Calculated properties

the reaction H2* + O* → OH* + H* on Mo(110) precovered with 10.7 O per nm², 1.12 nm² cell by harmonic transition-state theory on rev-vdW-DF2 (remark: this method missed its lab check on clean surfaces' barriers; the layer has a lower arrangement that the search missed; the layer rearranges into a higher form than its reference, and a lower one may exist) => log10 of the forward rate coefficient in s⁻¹ per surface site at 200 °C, for unit coverages of the reactants -1.3, log10 of the forward rate coefficient in s⁻¹ per surface site at 300 °C, for unit coverages of the reactants 1.2, log10 of the forward rate coefficient in s⁻¹ per surface site at 400 °C, for unit coverages of the reactants 2.9
the reaction cyclo[CH(SiI2)CHCHCHCH]* → (Cp)* + SiI2* on Ru/Si-terminated CsCl-type RuSi(110) by harmonic transition-state theory on rev-vdW-DF2 (remark: this method missed its lab check on barriers) => log₁₀ of the forward rate constant kf (s⁻¹) at 200 °C 4.6, log₁₀ of the forward rate constant kf (s⁻¹) at 300 °C 6.3, log₁₀ of the forward rate constant kf (s⁻¹) at 400 °C 7.5, log10 of the reverse rate coefficient in s⁻¹ per surface site at 300 °C, for unit coverages of the reacting species 9.7
the reaction CCHCHCCHCO* → CHCCHCHC* + CO* on Rh(211) by harmonic transition-state theory on r2SCAN+rVV10//rev-vdW-DF2 (remark: the same calculation in rev-vdW-DF2 missed its lab check on barriers; the slab's lower magnetic state isn't used) => log₁₀ of the forward rate constant kf (s⁻¹) at 200 °C 7.1, log₁₀ of the forward rate constant kf (s⁻¹) at 300 °C 8.3, log₁₀ of the forward rate constant kf (s⁻¹) at 400 °C 9.1, log10 of the reverse rate coefficient in s⁻¹ per surface site at 300 °C, for unit coverages of the reacting species -0.7
bond-breaking step that turns adsorbed CH3C(CH)O into adsorbed CH3CCH plus oxygen adatom on Ni/Si-terminated NiSi(111) by harmonic transition-state theory on RPBE//rev-vdW-DF2 => log₁₀ of the forward rate constant kf (s⁻¹) at 200 °C -1.1, log₁₀ of the forward rate constant kf (s⁻¹) at 300 °C 1.2, log₁₀ of the forward rate constant kf (s⁻¹) at 400 °C 2.8, log10 of the reverse rate coefficient in s⁻¹ per surface site at 300 °C, for unit coverages of the reacting species -4.5
the reaction Ir(EtCp)(cod)* → Ir(cod)* + (EtCp)* on Ir(111) precovered with 1.2 (EtCp) per nm², 1.61 nm² cell, cod: 1,5-cyclooctadiene by harmonic transition-state theory on r2SCAN+rVV10//rev-vdW-DF2 (remark: the same calculation in rev-vdW-DF2 missed its lab check on clean surfaces' barriers; the barrier may be too high, as the path starts above the reactants' lowest state; the saddle is mainly another motion than the bond's breaking; may be too fast, as any rise to the separated fragments isn't counted) => log₁₀ of the forward rate constant kf (s⁻¹) at 200 °C -0.6, log₁₀ of the forward rate constant kf (s⁻¹) at 300 °C 1.7, log₁₀ of the forward rate constant kf (s⁻¹) at 400 °C 3.3
the reaction CH3NCH2* → CH3NCH* + H* on Al/Sc-terminated Al3Sc(111) by harmonic transition-state theory on rev-vdW-DF2 (remark: this method missed its lab check on barriers) => log₁₀ of the forward rate constant kf (s⁻¹) at 200 °C 7.7, log₁₀ of the forward rate constant kf (s⁻¹) at 300 °C 8.7, log₁₀ of the forward rate constant kf (s⁻¹) at 400 °C 9.3, log10 of the reverse rate coefficient in s⁻¹ per surface site at 300 °C, for unit coverages of the reacting species 8.4, log10 of the reaction probability per incident gas molecule at 300 °C 0.0
*CNH → *CN + *H on t-WSi2(112) (tetragonal phase, Si-terminated) by harmonic transition-state theory on RPBE//rev-vdW-DF2 (remark: the surface itself rearranges) => log₁₀ of the forward rate constant kf (s⁻¹) at 200 °C 7.5, log₁₀ of the forward rate constant kf (s⁻¹) at 300 °C 8.7, log₁₀ of the forward rate constant kf (s⁻¹) at 400 °C 9.6
surface reaction cyclo[C(C(CH)(CH2))CCHC(CH3)CHCH](a) → cyclo[C(C(CH)(CH2))CCHC(CH2)CHCH](a) + H(a) on the Ru(10-15) facet by harmonic transition-state theory on r2SCAN+rVV10//rev-vdW-DF2 (remark: the same calculation in rev-vdW-DF2 missed its lab check on barriers) => log₁₀ of the forward rate constant kf (s⁻¹) at 200 °C 7.7, log₁₀ of the forward rate constant kf (s⁻¹) at 300 °C 8.6, log₁₀ of the forward rate constant kf (s⁻¹) at 400 °C 9.2, log10 of the reverse rate coefficient in s⁻¹ per surface site at 300 °C, for unit coverages of the reacting species 3.2
surface reaction Ti(C2H5)Cl3(ads) + H(ads) → TiCl3(ads) + C2H6(ads) on γ-TiAl(110), Al-terminated by harmonic transition-state theory on RPBE//rev-vdW-DF2 (remark: a much lower path may exist) => log10 of the forward rate coefficient in s⁻¹ per surface site at 200 °C, for unit coverages of the reactants 1.8, log10 of the forward rate coefficient in s⁻¹ per surface site at 300 °C, for unit coverages of the reactants 3.9, log10 of the forward rate coefficient in s⁻¹ per surface site at 400 °C, for unit coverages of the reactants 5.4
surface reaction NH* → H* + N* on the Si-terminated MnP-type RhSi(011) surface (axes b < a < c) by harmonic transition-state theory on r2SCAN+rVV10//rev-vdW-DF2 (remark: the same calculation in rev-vdW-DF2 missed its lab check on barriers) => log₁₀ of the forward rate constant kf (s⁻¹) at 200 °C -3.9, log₁₀ of the forward rate constant kf (s⁻¹) at 300 °C -0.9, log₁₀ of the forward rate constant kf (s⁻¹) at 400 °C 1.2, log10 of the reverse rate coefficient in s⁻¹ per surface site at 300 °C, for unit coverages of the reacting species 3.9
the reaction CH3C(CH)(CH3)NH2* → CH3C(CH)CH3* + NH2* on Cu(111) by harmonic transition-state theory on rev-vdW-DF2 (remark: this method missed its lab check on barriers) => log₁₀ of the forward rate constant kf (s⁻¹) at 200 °C 2.1, log₁₀ of the forward rate constant kf (s⁻¹) at 300 °C 4.2, log₁₀ of the forward rate constant kf (s⁻¹) at 400 °C 5.6, log10 of the reverse rate coefficient in s⁻¹ per surface site at 300 °C, for unit coverages of the reacting species 3.7
decomposition of SiHCl2* into SiCl2* and H* over the Mo/Si-terminated (110) facet of MoSi2 in its tetragonal phase by harmonic transition-state theory on r2SCAN+rVV10//rev-vdW-DF2 (remark: the same calculation in rev-vdW-DF2 missed its lab check on barriers) => log₁₀ of the forward rate constant kf (s⁻¹) at 200 °C 11.5, log₁₀ of the forward rate constant kf (s⁻¹) at 300 °C 11.9, log₁₀ of the forward rate constant kf (s⁻¹) at 400 °C 12.2, log10 of the reverse rate coefficient in s⁻¹ per surface site at 300 °C, for unit coverages of the reacting species 12.1
CH4* → CH3* + H* on the Al-terminated θ-CuAl2(001) surface by harmonic transition-state theory on r2SCAN+rVV10//rev-vdW-DF2 (remark: the same calculation in rev-vdW-DF2 missed its lab check on barriers) => log₁₀ of the forward rate constant kf (s⁻¹) at 200 °C -2.8, log₁₀ of the forward rate constant kf (s⁻¹) at 300 °C -0.5, log₁₀ of the forward rate constant kf (s⁻¹) at 400 °C 1.1, log10 of the reverse rate coefficient in s⁻¹ per surface site at 300 °C, for unit coverages of the reacting species 3.1, log10 of the reaction probability per incident gas molecule at 300 °C -11.9
elementary step SiI2* → SiI* + I* on the Si termination of C54-TiSi2(111) at 17.6 nm⁻² Si precoverage, A = 1.36 nm² by harmonic transition-state theory on r2SCAN+rVV10//rev-vdW-DF2 (remark: the same calculation in rev-vdW-DF2 missed its lab check on clean surfaces' barriers; the surface itself rearranges; the layer rearranges into a lower form than its reference; the layer has a lower arrangement that the search missed; the search may have missed a lower arrangement of the layer) => log₁₀ of the forward rate constant kf (s⁻¹) at 200 °C 6.8, log₁₀ of the forward rate constant kf (s⁻¹) at 300 °C 7.9, log₁₀ of the forward rate constant kf (s⁻¹) at 400 °C 8.7, log10 of the reverse rate coefficient in s⁻¹ per surface site at 300 °C, for unit coverages of the reacting species 4.2
reaction Ir(cod)* → Ir* + cod* on Al/Ir-terminated IrAl(110), cod: 1,5-cyclooctadiene by harmonic transition-state theory on RPBE//rev-vdW-DF2 (remark: a much lower path may exist; DFT didn't follow the whole path) => log₁₀ of the forward rate constant kf (s⁻¹) at 200 °C -15.8, log₁₀ of the forward rate constant kf (s⁻¹) at 300 °C -10.8, log₁₀ of the forward rate constant kf (s⁻¹) at 400 °C -7.3, log10 of the reverse rate coefficient in s⁻¹ per surface site at 300 °C, for unit coverages of the reacting species 5.5
WOF4* + AlH2* → WOF3* + AlH2F* on W(110) by harmonic transition-state theory on RPBE//rev-vdW-DF2 => log10 of the forward rate coefficient in s⁻¹ per surface site at 200 °C, for unit coverages of the reactants 8.0, log10 of the forward rate coefficient in s⁻¹ per surface site at 300 °C, for unit coverages of the reactants 8.7, log10 of the forward rate coefficient in s⁻¹ per surface site at 400 °C, for unit coverages of the reactants 9.2, log10 of the reverse rate coefficient in s⁻¹ per surface site at 300 °C, for unit coverages of the reacting species -8.3
surface reaction Ti(NH2)I3* + H* ⟶ Ti(NH2)I2* + HI* on the N/Ti-terminated TiN(100) slab by harmonic transition-state theory on r2SCAN+rVV10//rev-vdW-DF2 (remark: the same calculation in rev-vdW-DF2 missed its lab check on barriers; only an estimate, as no saddle converged) => log10 of the forward rate coefficient in s⁻¹ per surface site at 200 °C, for unit coverages of the reactants -9.0, log10 of the forward rate coefficient in s⁻¹ per surface site at 300 °C, for unit coverages of the reactants -5.0, log10 of the forward rate coefficient in s⁻¹ per surface site at 400 °C, for unit coverages of the reactants -2.2, log10 of the reverse rate coefficient in s⁻¹ per surface site at 300 °C, for unit coverages of the reacting species 13.0
reaction Ru(Me-amd)2* → Ru(CH3NC(CH3)NCH2)(Me-amd)* + H* on Al-terminated RuAl(100), Me-amd: N,N'-dimethylacetamidinate by harmonic transition-state theory on r2SCAN+rVV10//rev-vdW-DF2 (remark: the same calculation in rev-vdW-DF2 missed its lab check on barriers; the barrier may be too low, as DFT didn't follow the whole path) => log₁₀ of the forward rate constant kf (s⁻¹) at 200 °C -5.5, log₁₀ of the forward rate constant kf (s⁻¹) at 300 °C -2.4, log₁₀ of the forward rate constant kf (s⁻¹) at 400 °C -0.3, log10 of the reverse rate coefficient in s⁻¹ per surface site at 300 °C, for unit coverages of the reacting species -2.3
Ti(CH3)Cl(a) → TiCl(a) + CH3(a) at the Al-terminated Al3Ti(110) surface by harmonic transition-state theory on rev-vdW-DF2 (remark: this method missed its lab check on barriers) => log₁₀ of the forward rate constant kf (s⁻¹) at 200 °C 4.0, log₁₀ of the forward rate constant kf (s⁻¹) at 300 °C 5.8, log₁₀ of the forward rate constant kf (s⁻¹) at 400 °C 6.9, log10 of the reverse rate coefficient in s⁻¹ per surface site at 300 °C, for unit coverages of the reacting species 9.2
the reaction AlH(CH3)Cl* → AlH(CH3)* + Cl* on Al/Ni-terminated NiAl(110) by harmonic transition-state theory on r2SCAN+rVV10//rev-vdW-DF2 (remark: the same calculation in rev-vdW-DF2 missed its lab check on barriers) => log₁₀ of the forward rate constant kf (s⁻¹) at 200 °C 7.6, log₁₀ of the forward rate constant kf (s⁻¹) at 300 °C 8.5, log₁₀ of the forward rate constant kf (s⁻¹) at 400 °C 9.2, log10 of the reverse rate coefficient in s⁻¹ per surface site at 300 °C, for unit coverages of the reacting species 11.1, log10 of the reaction probability per incident gas molecule at 300 °C 0.0
the reaction Ti(N(CH3)2)2* → Ti(CH3NCH2)(N(CH3)2)* + H* on Si-terminated TiSi(210) (axes b < c < a) by harmonic transition-state theory on rev-vdW-DF2 (remark: this method missed its lab check on barriers; the barrier may be too low, as DFT didn't follow the whole path) => log₁₀ of the forward rate constant kf (s⁻¹) at 200 °C 7.0, log₁₀ of the forward rate constant kf (s⁻¹) at 300 °C 8.0, log₁₀ of the forward rate constant kf (s⁻¹) at 400 °C 8.8, log10 of the reverse rate coefficient in s⁻¹ per surface site at 300 °C, for unit coverages of the reacting species 8.0
the reaction CH2NH* → CH2N* + H* on Si-terminated ZrSi2(021) (axes c < a < b) by harmonic transition-state theory on r2SCAN+rVV10//rev-vdW-DF2 (remark: the same calculation in rev-vdW-DF2 missed its lab check on barriers) => log₁₀ of the forward rate constant kf (s⁻¹) at 200 °C 1.6, log₁₀ of the forward rate constant kf (s⁻¹) at 300 °C 3.6, log₁₀ of the forward rate constant kf (s⁻¹) at 400 °C 5.1, log10 of the reverse rate coefficient in s⁻¹ per surface site at 300 °C, for unit coverages of the reacting species -0.5, log10 of the reaction probability per incident gas molecule at 300 °C 0.0
Al(CH3CH(CH2)CH3)3Cl* → Al(CH3CH(CH2)CH3)3* + Cl* on the Al-terminated Al3Ta(110) surface by harmonic transition-state theory on optB88-vdW//rev-vdW-DF2 (remark: the same calculation in rev-vdW-DF2 missed its lab check on barriers) => log₁₀ of the forward rate constant kf (s⁻¹) at 200 °C 8.1, log₁₀ of the forward rate constant kf (s⁻¹) at 300 °C 9.0, log₁₀ of the forward rate constant kf (s⁻¹) at 400 °C 9.7, log10 of the reverse rate coefficient in s⁻¹ per surface site at 300 °C, for unit coverages of the reacting species 11.9
conversion of adsorbed CH3N(C)CHCN(CH)CH3 and adsorbed oxygen into adsorbed CH3N(C)CHCN(C)CH3 and adsorbed OH on Co(0001) by harmonic transition-state theory on RPBE//rev-vdW-DF2 => log10 of the forward rate coefficient in s⁻¹ per surface site at 200 °C, for unit coverages of the reactants 1.2, log10 of the forward rate coefficient in s⁻¹ per surface site at 300 °C, for unit coverages of the reactants 3.3, log10 of the forward rate coefficient in s⁻¹ per surface site at 400 °C, for unit coverages of the reactants 4.7, log10 of the reverse rate coefficient in s⁻¹ per surface site at 300 °C, for unit coverages of the reacting species 2.4